Simulation summary

We ran r²SCAN+rVV10 on CeCu2Cl6 (R3) and found that its m_h (∥ ab) is 12 mₑ. We ran r²SCAN+rVV10 on Sn3Te2Cl2 (C2/m, monoclinic) and found that its effective mass of holes in a direction inclined at 29° to [101] is 0.077 mₑ, its b-axis hole mass m_h,b is 0.90 mₑ and its effective mass of holes in a direction inclined at 17° to [10−1] is 1.0 mₑ. When BaSnS2O8 (P-3, trigonal) is calculated with r2SCAN, the m_h (∥ ab) is 5.9 mₑ and the hole effective mass along the c axis is 4.8 mₑ. We ran r²SCAN+rVV10 on C10H9N3O2S (P-1, triclinic) and found that its hole effective mass at 13° from the normal to the ac plane is 2.8 mₑ and its m* of holes at 8° from the a-axis is 5.0 mₑ. When MnBaS3 (P63/mmc, hexagonal) is calculated with r2SCAN, the m_h (∥ ab) is 0.61 mₑ and the hole effective mass along the c axis is 1.2 mₑ. When Y3UO7 (Cmcm) is calculated with r²SCAN+U, the hole effective mass along the c axis is 5.5 mₑ. When NpLiKSe3 (P21/m, monoclinic) is calculated with r²SCAN+rVV10, the hole effective mass along [101] is 1.7 mₑ, the b-axis hole mass m_h,b is 2.6 mₑ and the hole effective mass along [10−1] is 19 mₑ. We ran r2SCAN on IrY6O12 (R-3, rhombohedral) and found that its m_h (∥ ab) is 4.5 mₑ and its hole effective mass along the c axis is 6.5 mₑ.